Computed values

- KAlSeS [C2, no. 5]: PBE0 (remark: doubtful: it includes the strain energy of another functional's geometry) E_mix (ref. KAlS2 and KAlSe2, both C2) 6.906 meV/atom